Relaxed structures from a DFT study of interstitial Be at the perfect screw dislocation in Si (Fd-3m)

They can include metastable forms and reference structures, such as a clean host or a free molecule. Learned potentials proposed many of the starting structures, and made any amorphous part.

The defect in the dipole's cell (BeSi576, charge +1, net moment 1 μB), relaxed in r2SCAN:
577
Lattice="20.3435 -18.8596 1.9249 19.8426 18.8596 -1.9245 0 0 15.3992" pbc="T T T"
Si 28.894 9.822 -0.964
Si 13.295 8.961 -0.664
Si 26.66 9.085 -0.744
Si 24.425 5.978 -0.573
Si 13.285 6.605 -0.614
Si 24.415 13.012 -0.576
Si 17.766 5.879 -0.463
Si 19.983 6.688 -0.463
Si 19.978 9.044 -0.492
Si 15.513 9.772 -0.536
Si 22.199 9.849 -0.542
Si 15.513 12.13 -0.493
Si 22.193 12.207 -0.482
Si 17.73 12.936 -0.43
Si 17.789 3.526 -0.337
Si 17.713 15.291 -0.297
Si 19.921 16.109 -0.284
Si 39.062 0.392 0.019
Si 19.853 18.46 -0.038
Si 5.597 0.444 0.082
Si 28.751 0.547 0.216
Si 13.498 -2.811 0.345
Si 26.506 -2.522 0.372
Si 5.487 2.788 0.36
Si 34.528 3.477 0.388
Si 32.307 2.658 0.505
Si 11.316 -3.7 0.635
Si 7.72 3.507 0.612
Si 11.307 -6.018 0.711
Si 7.716 5.88 0.712
Si 30.024 6.683 0.835
Si 29.151 -6.634 0.94
Si 30.026 9.04 0.913
Si 29.142 -9.016 0.976
Si 9.056 -6.681 1.038
Si 9.944 8.992 1.003
Si 9.936 6.633 1.064
Si 31.376 -5.901 1.248
Si 27.762 3.71 1.211
Si 27.772 6.025 1.151
Si 12.175 9.75 1.222
Si 25.549 9.854 1.232
Si 25.547 12.218 1.299
Si 31.331 -3.532 1.366
Si 6.763 -2.662 1.377
Si 12.205 2.674 1.351
Si 25.531 2.937 1.443
Si 14.414 5.842 1.355
Si 16.635 6.646 1.44
Si 23.323 6.719 1.387
Si 16.633 9.003 1.403
Si 23.32 9.074 1.368
Si 18.852 9.809 1.436
Si 14.399 12.913 1.426
Si 4.546 -3.484 1.502
Si 14.425 3.484 1.489
Si 21.103 5.915 1.469
Si 18.845 12.164 1.488
Si 21.061 12.972 1.469
Si 33.572 -2.794 1.588
Si 10.282 -0.549 1.597
Si 18.91 2.744 1.62
Si 21.12 3.56 1.586
Si 21.033 15.325 1.613
Si 25.412 0.625 1.681
Si 33.468 -0.447 1.834
Si 23.304 -0.334 1.844
Si 16.77 -0.427 1.938
Si 2.199 0.42 1.91
Si 12.402 0.351 1.875
Si 18.974 0.394 1.876
Si 35.699 0.366 1.925
Si 6.675 -0.338 2.029
Si 23.379 -2.693 2.125
Si 19.16 -16.116 2.183
Si 21.371 -15.3 2.204
Si 21.197 -3.531 2.164
Si 16.817 -2.779 2.165
Si 21.351 -12.944 2.332
Si 19.081 -6.697 2.328
Si 21.297 -5.884 2.337
Si 14.61 -3.587 2.277
Si 35.657 2.711 2.266
Si 4.362 3.574 2.286
Si 16.883 -12.216 2.37
Si 23.57 -12.142 2.411
Si 16.873 -9.858 2.418
Si 23.571 -9.782 2.441
Si 19.095 -9.053 2.376
Si 14.63 -5.94 2.41
Si 14.66 -13.02 2.459
Si 25.803 -6.613 2.526
Si 10.151 -2.772 2.504
Si 31.168 3.492 2.546
Si 12.417 -9.084 2.616
Si 25.796 -8.978 2.587
Si 12.416 -6.737 2.623
Si 28.839 0.568 2.728
Si 8.814 2.867 2.659
Si 31.159 5.856 2.685
Si 26.688 -2.431 2.753
Si 28.069 -5.972 2.91
Si 8.71 0.561 2.932
Si 28.896 9.832 2.894
Si 7.936 -5.864 3.031
Si 28.922 2.871 3.045
Si 11.066 5.839 3.061
Si 26.666 6.722 3.141
Si 26.665 9.079 3.136
Si 32.532 -6.759 3.159
Si 7.945 -3.496 3.152
Si 11.063 3.475 3.187
Si 13.29 6.627 3.243
Si 13.29 8.988 3.194
Si 24.439 5.951 3.316
Si 15.513 9.779 3.316
Si 22.194 9.844 3.309
Si 24.41 13.002 3.264
Si 26.717 -0.19 3.443
Si 24.45 3.599 3.422
Si 17.757 5.873 3.386
Si 19.977 6.683 3.387
Si 19.973 9.039 3.358
Si 15.512 12.136 3.361
Si 22.189 12.201 3.367
Si 17.727 12.944 3.424
Si 34.739 -3.59 3.484
Si 30.491 -2.766 3.457
Si 3.397 -2.715 3.485
Si 15.561 2.7 3.469
Si 22.241 2.784 3.529
Si 17.776 3.517 3.511
Si 28.415 -3.745 3.577
Si 36.946 -2.779 3.568
Si 17.705 15.3 3.562
Si 19.913 16.113 3.573
Si 3.241 -0.375 3.824
Si 20.088 -0.393 3.827
Si 36.879 -0.425 3.796
Si 15.598 0.358 3.815
Si 22.276 0.432 3.779
Si 39.086 0.39 3.841
Si 19.834 18.463 3.837
Si 13.375 -0.459 3.922
Si 5.405 0.438 3.9
Si 32.504 0.369 3.885
Si 22.495 -16.091 4.102
Si 18.034 -15.339 4.14
Si 17.929 -3.567 4.108
Si 24.612 -3.476 4.061
Si 20.132 -2.743 4.078
Si 17.968 -5.92 4.246
Si 13.483 -2.802 4.197
Si 30.377 -0.512 4.184
Si 5.472 2.795 4.213
Si 18.01 -12.982 4.274
Si 24.689 -12.933 4.338
Si 20.231 -12.173 4.266
Si 20.223 -9.814 4.303
Si 22.449 -9.01 4.348
Si 15.751 -6.724 4.323
Si 22.436 -6.646 4.291
Si 34.528 3.497 4.253
Si 13.545 -12.236 4.43
Si 15.758 -9.079 4.359
Si 24.673 -5.844 4.393
Si 32.307 2.694 4.391
Si 26.913 -12.16 4.515
Si 13.54 -9.884 4.495
Si 26.923 -9.807 4.534
Si 11.265 -5.899 4.548
Si 11.253 -3.525 4.45
Si 7.658 3.681 4.5
Si 7.675 5.998 4.582
Si 30.023 6.649 4.678
Si 29.181 -9.155 4.84
Si 29.213 -6.83 4.831
Si 30.02 9.014 4.757
Si 9.05 -6.665 4.898
Be 26.694 -3.14 4.872
Si 9.937 6.623 4.933
Si 9.962 8.967 4.896
Si 27.808 5.876 5.012
Si 31.446 -6.054 5.091
Si 27.827 3.495 5.094
Si 12.182 9.749 5.111
Si 25.533 9.876 5.08
Si 6.77 -2.694 5.197
Si 12.211 2.647 5.23
Si 14.412 5.83 5.205
Si 23.314 6.72 5.241
Si 23.314 9.076 5.22
Si 25.531 12.23 5.152
Si 31.61 -3.737 5.25
Si 4.55 -3.5 5.34
Si 25.607 2.727 5.305
Si 14.43 3.468 5.343
Si 21.097 5.913 5.318
Si 16.633 6.643 5.291
Si 16.631 9.001 5.254
Si 18.852 9.81 5.285
Si 18.848 12.167 5.337
Si 14.409 12.906 5.295
Si 21.066 12.978 5.318
Si 21.115 3.558 5.435
Si 33.731 -2.805 5.469
Si 8.686 0.531 5.452
Si 18.903 2.743 5.466
Si 21.041 15.334 5.462
Si 25.713 0.346 5.553
Si 6.568 -0.371 5.734
Si 16.771 -0.432 5.74
Si 23.46 -0.375 5.691
Si 33.68 -0.442 5.717
Si 18.959 0.392 5.702
Si 2.198 0.419 5.809
Si 35.842 0.374 5.783
Si 12.293 0.322 5.868
Si 19.167 -16.12 6.027
Si 21.379 -15.311 6.048
Si 21.299 -3.529 6.008
Si 16.811 -2.782 6.009
Si 23.533 -2.712 6.013
Si 14.604 -3.593 6.124
Si 35.684 2.712 6.111
Si 4.358 3.575 6.143
Si 21.354 -12.956 6.18
Si 16.888 -12.205 6.223
Si 19.102 -9.046 6.228
Si 19.091 -6.69 6.18
Si 21.311 -5.881 6.19
Si 14.667 -13.007 6.321
Si 23.573 -12.157 6.259
Si 16.88 -9.849 6.27
Si 23.565 -9.803 6.288
Si 14.628 -5.947 6.252
Si 12.407 -9.089 6.438
Si 25.793 -9.032 6.429
Si 12.405 -6.732 6.425
Si 25.801 -6.672 6.372
Si 8.821 2.751 6.368
Si 31.132 3.483 6.432
Si 28.156 -3.715 6.479
Si 10.155 -2.883 6.495
Si 31.139 5.853 6.547
Si 28.06 -6.034 6.675
Si 30.377 -0.596 6.698
Si 28.891 9.813 6.735
Si 10.262 -0.579 6.777
Si 7.917 -5.86 6.89
Si 11.051 5.824 6.922
Si 26.658 6.719 6.936
Si 7.911 -3.495 7.031
Si 30.341 -2.912 7.004
Si 11.032 3.462 7.02
Si 26.658 9.07 6.954
Si 32.538 -6.758 7.07
Si 28.923 2.75 7.052
Si 24.45 5.902 7.129
Si 13.286 6.598 7.094
Si 13.299 8.952 7.051
Si 24.413 13.014 7.124
Si 24.469 3.533 7.231
Si 17.762 5.881 7.237
Si 19.98 6.689 7.237
Si 19.975 9.046 7.209
Si 15.515 9.768 7.173
Si 22.195 9.855 7.159
Si 15.518 12.125 7.221
Si 22.19 12.212 7.22
Si 3.415 -2.715 7.329
Si 15.575 2.708 7.326
Si 17.732 12.937 7.278
Si 34.783 -3.601 7.387
Si 22.244 2.762 7.361
Si 17.785 3.527 7.362
Si 17.726 15.291 7.429
Si 19.928 16.112 7.43
Si 36.969 -2.778 7.457
Si 20.079 -0.402 7.646
Si 26.698 -0.424 7.626
Si 32.409 0.321 7.588
Si 22.29 0.408 7.58
Si 13.561 -0.451 7.738
Si 3.371 -0.372 7.684
Si 36.883 -0.427 7.699
Si 15.724 0.367 7.652
Si 39.069 0.395 7.718
Si 19.854 18.464 7.666
Si 5.595 0.444 7.783
Si 17.946 -3.564 7.943
Si 20.164 -2.751 7.904
Si 22.489 -16.088 7.963
Si 18.049 -15.33 7.986
Si 24.672 -3.516 8.01
Si 13.487 -2.81 8.043
Si 28.787 0.529 7.978
Si 18.018 -12.978 8.122
Si 20.236 -12.174 8.112
Si 22.439 -6.662 8.137
Si 17.964 -5.918 8.093
Si 5.486 2.788 8.062
Si 34.531 3.474 8.091
Si 24.69 -12.93 8.198
Si 20.225 -9.82 8.151
Si 15.753 -9.079 8.209
Si 22.447 -9.018 8.195
Si 15.744 -6.723 8.173
Si 24.664 -5.868 8.237
Si 26.909 -2.741 8.203
Si 32.312 2.65 8.213
Si 13.529 -12.227 8.283
Si 13.525 -9.863 8.342
Si 11.307 -3.703 8.333
Si 7.718 3.508 8.314
Si 26.906 -12.136 8.415
Si 26.914 -9.788 8.414
Si 11.303 -6.022 8.41
Si 7.713 5.881 8.417
Si 30.017 6.671 8.536
Si 30.022 9.03 8.612
Si 29.162 -9.094 8.685
Si 9.053 -6.687 8.737
Si 29.184 -6.746 8.661
Si 9.937 8.994 8.736
Si 27.766 6.002 8.85
Si 9.931 6.634 8.786
Si 31.386 -5.927 8.943
Si 27.755 3.68 8.914
Si 12.17 9.751 8.931
Si 25.549 9.85 8.926
Si 25.546 12.215 8.996
Si 31.386 -3.552 9.058
Si 6.76 -2.66 9.078
Si 12.203 2.674 9.058
Si 14.414 5.841 9.061
Si 16.634 6.646 9.143
Si 23.328 6.702 9.063
Si 16.633 9.002 9.11
Si 23.323 9.063 9.053
Si 18.851 9.81 9.138
Si 14.389 12.911 9.134
Si 4.543 -3.482 9.204
Si 25.574 2.774 9.172
Si 14.423 3.484 9.191
Si 21.106 5.906 9.159
Si 18.845 12.165 9.194
Si 21.059 12.977 9.171
Si 33.609 -2.807 9.283
Si 10.279 -0.549 9.296
Si 18.91 2.739 9.311
Si 21.123 3.549 9.272
Si 21.037 15.329 9.323
Si 33.487 -0.459 9.535
Si 25.506 0.404 9.453
Si 16.77 -0.43 9.629
Si 23.333 -0.386 9.561
Si 2.2 0.423 9.612
Si 12.399 0.351 9.577
Si 18.975 0.389 9.562
Si 35.709 0.364 9.625
Si 6.674 -0.336 9.73
Si 16.813 -2.783 9.846
Si 19.163 -16.114 9.883
Si 21.373 -15.3 9.904
Si 21.282 -3.542 9.862
Si 23.5 -2.728 9.872
Si 21.35 -12.945 10.032
Si 19.086 -6.699 10.025
Si 21.305 -5.893 10.034
Si 14.605 -3.59 9.966
Si 35.66 2.708 9.968
Si 4.363 3.58 9.988
Si 16.884 -12.217 10.07
Si 23.568 -12.145 10.11
Si 16.875 -9.859 10.117
Si 23.567 -9.787 10.14
Si 19.097 -9.055 10.075
Si 14.627 -5.944 10.107
Si 14.661 -13.022 10.16
Si 25.795 -6.629 10.22
Si 10.147 -2.773 10.202
Si 12.414 -9.09 10.315
Si 25.788 -8.984 10.287
Si 12.414 -6.742 10.321
Si 28.056 -3.506 10.334
Si 31.156 3.483 10.25
Si 8.813 2.869 10.361
Si 31.154 5.849 10.386
Si 28.032 -5.873 10.474
Si 28.799 0.557 10.499
Si 8.709 0.563 10.632
Si 28.894 9.832 10.591
Si 7.935 -5.866 10.729
Si 28.905 2.867 10.759
Si 11.063 5.845 10.774
Si 26.662 6.722 10.831
Si 26.664 9.078 10.83
Si 32.521 -6.757 10.868
Si 7.943 -3.497 10.851
Si 11.062 3.479 10.896
Si 13.288 6.631 10.948
Si 13.285 8.994 10.901
Si 30.255 -2.789 10.986
Si 24.437 5.944 10.986
Si 15.51 9.781 11.021
Si 22.196 9.844 10.995
Si 24.413 13.002 10.961
Si 24.442 3.592 11.077
Si 17.76 5.87 11.082
Si 19.979 6.68 11.078
Si 19.977 9.036 11.053
Si 15.504 12.138 11.066
Si 22.192 12.2 11.06
Si 17.721 12.945 11.128
Si 34.713 -3.593 11.206
Si 3.4 -2.712 11.19
Si 15.562 2.697 11.165
Si 22.234 2.778 11.216
Si 17.777 3.514 11.203
Si 36.926 -2.782 11.285
Si 17.692 15.301 11.27
Si 19.905 16.114 11.28
Si 26.752 -0.344 11.356
Si 3.242 -0.372 11.527
Si 20.078 -0.397 11.512
Si 36.877 -0.428 11.502
Si 15.597 0.355 11.508
Si 22.264 0.428 11.46
Si 39.084 0.39 11.545
Si 19.833 18.464 11.541
Si 13.374 -0.462 11.619
Si 5.407 0.442 11.602
Si 32.5 0.356 11.572
Si 20.115 -2.751 11.731
Si 22.497 -16.087 11.804
Si 18.035 -15.34 11.841
Si 17.917 -3.572 11.782
Si 30.38 -0.553 11.839
Si 17.966 -5.924 11.94
Si 24.623 -3.488 11.879
Si 13.482 -2.805 11.889
Si 5.474 2.801 11.913
Si 18.009 -12.984 11.975
Si 24.689 -12.926 12.039
Si 20.229 -12.176 11.966
Si 20.22 -9.82 12.004
Si 22.443 -9.015 12.048
Si 15.75 -6.727 12.02
Si 22.434 -6.657 11.989
Si 34.522 3.49 11.951
Si 13.54 -12.241 12.129
Si 15.756 -9.083 12.057
Si 24.656 -5.847 12.09
Si 11.252 -3.525 12.146
Si 26.836 -2.652 12.093
Si 32.3 2.684 12.086
Si 26.912 -12.147 12.217
Si 13.538 -9.888 12.193
Si 26.913 -9.792 12.234
Si 11.264 -5.899 12.246
Si 7.66 3.688 12.2
Si 7.673 6.008 12.28
Si 30.022 6.659 12.375
Si 29.138 -9.036 12.517
Si 29.142 -6.671 12.481
Si 30.021 9.021 12.455
Si 9.05 -6.665 12.595
Si 9.922 6.674 12.623
Si 9.93 9.04 12.572
Si 27.804 5.9 12.711
Si 31.4 -6.022 12.775
Si 27.803 3.528 12.792
Si 12.164 9.777 12.804
Si 25.534 9.878 12.776
Si 25.534 12.23 12.85
Si 31.388 -3.704 12.881
Si 6.775 -2.693 12.897
Si 12.216 2.642 12.929
Si 14.415 5.829 12.903
Si 23.308 6.733 12.913
Si 23.313 9.083 12.905
Si 4.557 -3.501 13.04
Si 25.554 2.844 13.006
Si 14.434 3.467 13.042
Si 21.095 5.917 13.011
Si 16.637 6.64 12.989
Si 16.635 8.999 12.951
Si 18.856 9.807 12.982
Si 18.851 12.164 13.034
Si 14.385 12.919 12.989
Si 21.07 12.973 13.014
Si 33.581 -2.809 13.133
Si 21.107 3.562 13.121
Si 8.689 0.533 13.151
Si 25.619 0.513 13.232
Si 18.898 2.744 13.159
Si 21.046 15.33 13.157
Si 6.571 -0.37 13.433
Si 16.764 -0.433 13.433
Si 23.413 -0.351 13.388
Si 33.658 -0.449 13.413
Si 18.949 0.392 13.389
Si 2.197 0.42 13.511
Si 35.826 0.364 13.483
Si 12.298 0.319 13.569
Si 19.167 -16.12 13.728
Si 21.379 -15.309 13.75
Si 21.197 -3.535 13.686
Si 16.806 -2.783 13.692
Si 23.377 -2.702 13.665
Si 14.601 -3.595 13.815
Si 35.676 2.706 13.808
Si 4.36 3.58 13.844
Si 21.355 -12.953 13.881
Si 16.884 -12.21 13.922
Si 19.095 -9.051 13.927
Si 19.082 -6.696 13.879
Si 14.628 -5.948 13.949
Si 21.299 -5.886 13.883
Si 14.662 -13.012 14.02
Si 23.574 -12.15 13.961
Si 16.875 -9.854 13.969
Si 23.564 -9.794 13.991
Si 12.408 -9.086 14.136
Si 25.792 -9.013 14.133
Si 12.406 -6.73 14.123
Si 25.781 -6.651 14.063
Si 8.824 2.753 14.064
Si 31.126 3.489 14.123
Si 27.969 -3.477 14.23
Si 10.162 -2.882 14.196
Si 31.137 5.859 14.243
Si 27.991 -5.848 14.341
Si 30.356 -0.573 14.354
Si 10.265 -0.578 14.476
Si 7.919 -5.859 14.588
Si 11.05 5.835 14.598
Si 26.655 6.739 14.638
Si 7.917 -3.494 14.73
Si 30.222 -2.864 14.727
Si 28.908 2.777 14.736
Si 11.033 3.47 14.707
Si 32.507 -6.727 14.755
Si 24.416 3.641 14.915
Si 3.419 -2.717 15.026
Si 15.58 2.706 15.026
Si 34.698 -3.587 15.054
Si 36.913 -2.778 15.142
Si 22.222 2.792 15.06
Si 20.049 -0.39 15.343
Si 26.571 -0.219 15.265
Si 32.386 0.33 15.281
Si 22.247 0.438 15.268
Si 13.566 -0.454 15.438
Si 3.373 -0.373 15.382
Si 36.871 -0.427 15.398
Si 15.729 0.365 15.353
Si 17.909 -3.562 15.642
Si 24.42 -3.515 15.626
Si 20.107 -2.741 15.593
Si 22.491 -16.085 15.664
Si 18.043 -15.335 15.685
Si 18.014 -12.982 15.821
Si 20.232 -12.176 15.812
Si 22.426 -6.662 15.842
Si 17.959 -5.918 15.792
Si 24.693 -12.923 15.898
Si 20.219 -9.822 15.852
Si 15.751 -9.079 15.908
Si 22.44 -9.018 15.898
Si 15.741 -6.723 15.873
Si 24.646 -5.854 15.93
Si 13.527 -12.225 15.982
Si 13.523 -9.862 16.042
Si 26.909 -12.126 16.115
Si 26.915 -9.774 16.108
